Simulation summary

heavily doped InGaZnO4 (R3m) in which 1.4×10²¹ aluminum atoms per cm³ replace 11.1% of the gallium atoms, Ga and Zn on separate crystal planes, periodically arranged neutral dopants, cell fixed to the undoped r2SCAN one, spin-orbit interaction omitted; DFT-r2SCAN (remark: not checked against measurements); conduction band velocity renormalization v/v_undoped at the nominal Fermi level for one electron per dopant (corrected for Brillouin-zone folding) 0.99; Bloch character of the unfolded conduction band at the filling level for one electron per dopant atom 99 %; site-projected CB weight on Al (at the filling level for 1 electron/dopant) 0.6 %; replaced-atom character of the undoped conduction band at the energy corresponding to a filling of one electron per dopant 1.8 %